Simulation summary

PBEsol ΔSCF on r2SCAN+rVV10 geometries run on clean TiN(100) slab, surface Ti atom (bonded to 5 N and H; 0.1 Å below the adsorbate-free surface's top heavy atom) beside intact adsorbed Ta(NMe2)5, coverage 0.86 per nm² (remark: its lab check passed, but had no case like this) finished: core-level Ti 2p3/2 binding-energy shift (relative to the substrate's own line) = -0.02 eV
r2SCAN-D4//rev-vdW-DF2 run on solid Ti(C10H11)Cl3 (C10H11 has SMILES c1cc2c([cH-]1)C1CCC2C1), molecular crystal, space group Pca21, 4 formula units per primitive cell (remark: the same calculation in rev-vdW-DF2 missed its lab check on differences between like compounds) finished: static sublimation energy (no vibrations) = 96.6 kJ/mol, sublimation enthalpy at 298 K (estimated as the static energy minus 2RT) = 91.6 kJ/mol, D4 dispersion part of the static sublimation energy = 55.5 kJ/mol
DD-PBE0 run on substitutional nitrogen impurity (N_O) in amorphous In-Ga-Zn-O of composition In:Ga:Zn = 1:2:1, at an O site originally bonded to Ga at 1.84 Å, Zn at 1.88 Å, Ga at 1.88 Å (remark: a learned potential made the glass; not checked against measurements, and a related check on crystals missed; a single hole may be bound too weakly; one site in one model; may include the glass's own relaxation) finished: effective correlation energy U = -0.55 eV
DD-PBE0 on HSE06 geometries run on 4H-silicon carbide, F at the C position (F_C), 4H polytype, charge 0, spin 1/2, on the quasi-cubic site of C, about Cs symmetry, nucleus: Si with 4 C at 1.89 to 1.90 Å, 2.65 Å from the atom with the most spin, mean of 2 alike (remark: the isotropic part lacks core polarization) finished: isotropic ²⁹Si hyperfine coupling a = -12.1 MHz, axial ²⁹Si hyperfine coupling b (A∥ = a + 2b) = -1.73 MHz